First-principles data

1. gaseous PtCp2, name: bis(cyclopentadienyl)platinum: ωB97M-V//ωB97X-D3(BJ) C 2p character of the excess-electron orbital in the rearranged anion 61 %, Pt 5d character of the excess-electron orbital in the rearranged anion 38 %, RMS orbital radius r_rms of the additional electron in the rearranged negative ion 2.5 Å